Simulation summary

At the r2SCAN meta-GGA level, Br bound to the Si vacancy in orthorhombic iridium monosilicide [Pnma] (Br next to 6 Ir and 4 Si) (remark: not checked against measurements; the lowest interstitial has a host atom off its site, which may take a high barrier to reach; the small cell strains the interstitial, raising its energy) shows an E_b of interstitial Br to the vacancy (no ZPE, E_b > 0 for attraction) of 5.29 eV and a vacancy trapping energy of interstitial bromine with zero-point correction (positive when trapping is favorable) of 5.29 eV.